Crystal; System; Functional; Remark; Activation barrier (from the adsorbed state) [eV]
Ru(0001) with 1 ML of H in fcc hollow sites; reaction MoF6 → MoF5* + F*, 1.01 nm² surface unit cell; RPBE//r2SCAN+rVV10; "r2SCAN+rVV10 missed its lab check on barriers; a structure isn't fully relaxed; the saddle may be that of another motion"; 1.77